Simulation summary

With r2SCAN+rVV10, we obtain for the reaction PCl3(g) → PCl2* + Cl* (dissociative adsorption) at the two atoms of one dimer (bare Ge and bare Ge) on otherwise H-terminated Ge(001)-(2×1) (lateral cell area of 2.56 nm²) a TS distance between the P and Ge atoms that become bonded of 2.76 Å, a TS distance between the Cl and Ge atoms that become bonded of 2.36 Å, a d(P–Cl) at the TS (bond cleaved) of 2.44 Å and a lower bound on ν_imag at the transition state of 121 cm^-1.
Calculations on transition state 2 of the SiF3-N(CH3)2 + OH⁻ reaction in aqueous solution (Si–N scission, cluster model of SiCN) (3 further explicit waters, etchant at 1 mol/L, associative path; at this point: H transfer) with B3LYP-D4/C-PCM yield an interatomic distance r(Si-N) for the bond to the departing group of 1.822 Å and an imaginary-mode frequency νi (magnitude) of 884 cm^-1.
Calculations on an O atom (bonded to 4 In; 3.34 Å from the defect) at interstitial H (charge +1; as a hydroxyl; nearest metals In at 2.5 Å, In at 2.7 Å, In at 2.9 Å, In at 3.2 Å and In at 3.3 Å) in amorphous In-Ga-O with In:Ga = 3:1 with LAK on r2SCAN geometries (remark: such values missed their lab check; a learned potential made the glass) yield a nuclear quadrupole coupling constant C_Q of ¹⁷O of 3.12 MHz.
Calculations on a Zn atom (bonded to 4 O; 3.61 Å from the defect) at interstitial H (charge +1; as a hydroxyl; nearest metals Zn at 2.4 Å, Zn at 2.4 Å, Zn at 2.4 Å, Zn at 2.6 Å and In at 2.7 Å) in amorphous multicomponent oxide with In, Ga and Zn cations in a mole ratio of 1:1:4 with DFT (r2SCAN) (remark: not checked against measurements; a learned potential made the glass; includes a lasting rearrangement of the glass; without the cell's charged background, about 0.2 eV higher per unit of positive charge; with the core hole its sign may differ) yield a Zn 1s binding energy shift without final-state effects, relative to the Zn average in the defect-free film of -0.19 eV and a change in the atom's initial-state Zn 1s binding energy on introducing the defect of -0.07 eV.
Calculations on the gas-phase abstraction Cu(P(CH3)3)Cp + Cl → Cu(P(CH2)(CH3)2)Cp + HCl with PW6B95-D3(BJ)//ωB97X-D3(BJ) (remark: the same calculation in ωB97M-V missed its lab check on transition metals' reaction enthalpies) yield an enthalpy change from reactants to products at 298 K of -15.3 kJ mol⁻¹.
With r2SCAN+rVV10, we obtain for the etch step F2(g) → F (on a further Si) + F (on the site's neighbour Ge and a further Ge), with the surface's Ge-Ge parted (the first reaction of F2 near the Si-Ge back bond of (*Ge)2(*GeF)SiF) on Si0.5Ge0.5(100)-(2×1), with one F on each dimer atom (at a site with one Si that starts bonded to F at 1.59, Ge at 2.38, Ge at 2.39 and Ge at 2.46 Å, 1.22 nm² cell) (remark: one random arrangement of the alloy) a zero-point energy term ΔZPE in the reaction barrier from the adsorbed state of -0.02 eV, a transition-state ZPVE relative to that of the separated reactants of 0.01 eV, a ZPE(adsorbed reactant state) − ZPE(separated reactants) of 0.03 eV and a zero-point term in the energy of reaction, referenced to the separated reactants of 0.04 eV.
With r2SCAN+rVV10//rev-vdW-DF2, we obtain for AlClF2* → AlF2* + Cl* on the Al-terminated D0₂₃ ZrAl3(110) surface (remark: this method puts whole depositions too far uphill) a reaction energy for separately adsorbed reactants and products of 0.25 eV.
With RPBE, we obtain for Si diffusing along the (20-21)[1-210] STGB of hcp Ru (remark: the same calculation in r2SCAN missed its lab check) an activation energy Q for diffusion parallel to [1-210], incl. any defect formation of 2.70 eV, an activation energy Q for diffusion parallel to [10-1-4], incl. any defect formation of 3.85 eV, a change in diffusion activation energy from bulk to boundary (direction of lowest activation energy) of -1.32 eV and an activation energy in the easiest direction minus the bulk value, plus the segregation energy of -1.96 eV.
Calculations on substitutional N on the O site in amorphous Ga-Zn-O (Ga:Zn = 2:1) (in place of an O atom that had two Ga neighbors at 1.80 and 1.84 Å and one Zn neighbor at 2.13 Å) with HISS (remark: a learned potential made the glass; not checked against measurements, and a related check on crystals missed; a single hole may be bound too weakly; one site in one model; includes a lasting rearrangement of the glass) yield an Ec − ε(+/0) of 1.99 eV, an Ec − ε(0/−) of 1.68 eV, an ε(+/0) − Ev of 1.80 eV and an ε(0/−) − Ev of 2.11 eV.
Calculations on an In atom (bonded to 5 O at 2.10 to 2.39 Å; 2.5 Å from the defect's centre; 1.1 Å into the bixbyite In2O3 from the interface) at an O vacancy (charge +2; 0.1 Å into the amorphous Al2O3 from the interface) in a stack of a-Al2O3/bixbyite In2O3(001) with hybrid DFT (HSE06) (remark: one small model of the interface; includes a wider rearrangement of the stack) yield an IAO partial charge on In in the ground state of 1.28 e.
Calculations on the gas-phase protolysis Ti(N(CH3)2)3Cp + HCOOH → Ti(N(CH3)2)3(HCOO) + CpH with ωB97X-D3(BJ) yield a length of the reacting Ti–C bond in the first reactant of 2.39 Å, a Ti–C Mayer bond order in the first reactant (reacting bond) of 1.74, a Hirshfeld charge of Ti in the first reactant of 0.44 e, a reacting H-O bond distance in reactant 2 of 0.97 Å and a H–O Mayer bond order in the second reactant (reacting bond) of 0.95.
With HSE06 on r2SCAN geometries, we obtain for a Zn atom (bonded to 4 O; 3.76 Å from the defect) at interstitial H (charge -1; as H on metal; nearest metals Zn at 1.6 Å, In at 1.9 Å, Ga at 2.5 Å, Ga at 3.0 Å and Ga at 3.4 Å) in amorphous In-Ga-Zn oxide (In:Ga:Zn = 1:1:2) (remark: such values missed their lab check; a learned potential made the glass; usually not the lowest form at this charge; includes a lasting rearrangement of the glass) an electric quadrupole interaction constant C_Q(⁶⁷Zn) of -28.4 MHz.
With r2SCAN with semicore states, we obtain for an O atom (bonded to 1 In and 2 Ga at 1.86 to 2.09 Å) (the higher in coupling of 2 such) in amorphous In-Ga oxide (In:Ga = 1:2) (defect-free, quenched sample 8) (remark: such values missed their lab check; a learned potential made the glass) a nuclear quadrupole coupling constant C_Q of ¹⁷O of 4.83 MHz.
With LAK on r2SCAN geometries, we obtain for an O atom (bonded to 2 Ga and 1 Zn; 3.36 Å from the defect) at an O vacancy holding two H (charge +2; as one H on metal and a hydroxyl; the missing O was bonded to 2 Ga and 1 Zn; nearest metals Ga at 1.8 Å, Ga at 2.1 Å, Zn at 2.5 Å, Ga at 2.9 Å and Ga at 3.1 Å) in amorphous Ga-Zn-O with Ga:Zn = 5:1 (remark: such values missed their lab check; a learned potential made the glass) a nuclear quadrupole coupling constant C_Q of ¹⁷O of 5.48 MHz.
With PBE0-D3(BJ)//ωB97X-D3(BJ), we obtain for the reactant complex of the gas-phase protolysis Pt(CH3)(cod)(OH) + H2O → Pt(cod)(OH)2 + CH4 (singlet; cod: 1,5-cyclooctadiene) (remark: not checked against measurements) a H_rel (298 K, separated reactants as zero) of -39.3 kJ mol⁻¹.
With HISS, we obtain for an H interstitial near where HfO2 meets the (0001) face of GaN (site in GaN, distance to interface 1 = 2.5 Å, GaN(0001) of Ga polarity next to HfO2, q = +1: bound to 1 N, q = -1: bound to 3 Ga) (remark: one site in one model; the same calculation in HSE06 missed its lab check) a Fermi level position above the GaN VBM where the stable charge state changes between +1 and -1 of 3.34 eV.
With RPBE//r2SCAN+rVV10, we obtain for the reaction O(surface) + H2S(g) → S(surface) + H2O(g) on initially bare rutile TiO2(110), after replacing 2.6 O per nm² by S (A = 1.15 nm² per surface cell) (remark: not checked against measurements; sensitive to the slab's thickness) an average reaction energy from zero to this coverage of 0.84 eV and a ΔEr averaged over the coverage interval starting at 1.7 nm⁻² and ending at this coverage of 0.73 eV.
With TASK on r2SCAN+rVV10 geometries, we obtain for a shorted capacitor of polar (Pca21) HfO2 (001) between Ti-ended TiN(111) electrodes (8 cation planes thick, rock-salt TiN strained to fit the film, abrupt single-domain model, polarization counted from cubic fluorite, with 1/2 O removed and 1/2 N added for each outermost cation at its top interface, polarized away from the top interface) (remark: not checked against measurements) an out-of-plane electric field in the film (negative when opposite to the polarization) of -1.6 MV/cm.
With DD-PBE0 on HSE06 geometries, we obtain for silicon-site aluminum neighboring an interstitial sodium atom in alpha-quartz SiO2 (charge +1, spin 1/2, about C1 symmetry, nucleus: Si with 4 O at 1.60 to 1.62 Å, 3.57 Å from the atom with the most spin) (remark: HSE06, which gave the structure, may spread the hole too far; the isotropic part lacks core polarization) an isotropic hyperfine interaction with the ²⁹Si nucleus of 7.80 MHz and an anisotropic ²⁹Si hyperfine constant b (A∥ = a + 2b) of -0.29 MHz.
With LC-ωPBE-D3(BJ)/SMD//B3LYP-D4, we obtain for water-induced B-N bond scission in the B(NH2)(OH)-NHB(NH2)2 model cluster for boron nitride, aqueous phase (3 additional explicit water molecules, pure water, associative pathway, not the lowest one found) (remark: this method missed its lab check) a maximum Gibbs energy rise from the reactants or any minimum to a later transition state at 25 °C of 88.5 kJ mol⁻¹.
Calculations on the ligand transfer F* + SiCl(CH3)3 → Cl* + SiF(CH3)3, which hands Cl to a top Ga atom (originally bonded to 5 F) on fivefold site on the (01-12) surface of GaF3 (A = 2.01 nm² per surface cell) with rev-vdW-DF2//r2SCAN+rVV10 (remark: not checked against measurements; the ligand ends on another atom) yield a ΔE (most strongly bound state found → separated products) of 1.31 eV.
Calculations on an O atom (neighbours Ga at 1.83 Å (which has 4 O), Zn at 1.93 Å (5 O), In at 2.25 Å (6 O)) in amorphous multicomponent oxide with In, Ga and Zn cations in a mole ratio of 2:1:1 (undefected host, quenched structure no. 8, broadening width 1 eV, energies corrected to reproduce the experimental peak in ZnO) with r2SCAN with half a core hole (remark: not checked against measurements; a learned potential made the glass) yield an O K-edge absorption cross section at the 1st of 2 peaks of 1.25 Mb and a cross section at the 2nd of 2 maxima in the O K-edge NEXAFS of 0.58 Mb.
Calculations on germanium-site silicon neighboring an oxygen monovacancy in rutile GeO2 (P42/mnm, tetragonal) (lowest-energy configuration for each charge state) with DFT (r2SCAN) (remark: not checked against measurements) yield a relaxation volume for q = +2, EF at the VBM of -0.6 Å³, an Ω_rel for q = +2 with EF at the conduction-band minimum of 15.8 Å³, a formation energy shift per percent of tensile biaxial (001) strain, q = +2, at EF = EV of -8 meV/% and a strain derivative of the defect formation energy under uniaxial tension along [100], charge state +2, Fermi level at the VBM of -2 meV/%.
Calculations on gaseous CdCl2 (name: cadmium dichloride) with binary-encounter-Bethe (BEB) theory on G0W0 levels//ωB97X-D3(BJ) (remark: not checked against measurements) yield a Maxwell-averaged electron ionisation rate coefficient ⟨σv⟩ at Te = 2 eV of 2.1e-16 m³/s, a Maxwell-averaged electron ionisation rate coefficient ⟨σv⟩ at Te = 3 eV of 2e-15 m³/s, a Maxwell-averaged electron ionisation rate coefficient ⟨σv⟩ at Te = 5 eV of 1.4e-14 m³/s and a Maxwell-averaged electron ionisation rate coefficient ⟨σv⟩ at Te = 10 eV of 7.7e-14 m³/s.